tetragonal LaVO4 (I41/amd), at 600 K
functional: r2SCAN meta-GGA
frequency below which heat is carried (50%): 60 cm-1
frequency below which heat is carried (90%): 172 cm-1